Calculated properties

We ran r2SCAN on Rh4Cu (I4/m) and found that its formation enthalpy is 0.0 eV/atom.

When ordered Rh2As0.5P0.5 (P4/mmm) is calculated with r2SCAN, the plasma frequency is 6.38 eV, the root mean square (RMS) electron velocity on the Fermi surface is 8.46 ×10⁵ m/s, the ρ0 × λ is 10.4 ×10⁻¹⁶ Ω m², the smallest intraband plasma frequency is 6.08 eV, the largest intraband plasma frequency is 6.53 eV and the ρλ product along the best axis is 9.89 ×10⁻¹⁶ Ω m².